Calculations on Cr2FeAl (Pmmm) with SCAN+rVV10 (remark: doubtful) yield a net spin moment of 0.19 μB/atom. With SCAN+rVV10, we obtain for CdI2-type hafnium diselenide ([0001] axis strained uniaxially by +0.5%) an energy difference ΔE with respect to the unstrained lattice of 0.013 meV per atom and a uniaxial stress (+ tensile, − compressive) of 0.155 GPa. With r2SCAN+D4, we obtain for InGa4PAs4 (R3m) a volume of 23.1 A^3/atom. Calculations on MgHfZnGa (Pmmm) with mBEEF yield a volume of 17.1 A^3/atom. With r2SCAN+rVV10, we obtain for CrFeSe2 (P-4m2) (remark: not the ground state; doubtful; without LO-TO splitting) a highest-frequency Γ mode without LO–TO splitting of 330 cm^-1. Calculations on CdZn4O5 (R3m) with r2SCAN+D4 yield a hole effective mass (harmonic mean over directions) of 0.517 m_e. Calculations on FrCs3At4 (Im-3m) with DFT-r2SCAN yield a ⟨ε∞⟩ of 3.420, a n_avg (long-wavelength limit, mean over directions) of 1.849 and a birefringence Δn (ne − no) of 0.000. Calculations on InGa2AlP4 (I-42m) with rVV10 yield a calculated direct band gap of 1.237 eV. With DFT-HSE06, we obtain for TaZr4TiN6 (P4mm) a calculated band-gap energy of 0.00 eV. Calculations on Cr3Al (Fm-3m) (fixed Co3Al cell) with DFT-r2SCAN (remark: doubtful) yield a density of states within about 0.2 eV of the Fermi energy of 0.200 states/eV per atom, an average band velocity magnitude at EF of 2.916 10⁵ m/s, a spin polarization around the Fermi energy of -70.77 % and a maximum atom-resolved spin moment of 2.233 Bohr magnetons. Calculations on RbGaGeCl6 (P312) with DFT-PBEsol yield a conduction-band effective mass of 1.05 m_e. With DFT-HSE06, we obtain for Sc3C2 (R-3c) a lowest ω_opt(Γ) (< 0 if imaginary) of -295.2 cm^-1.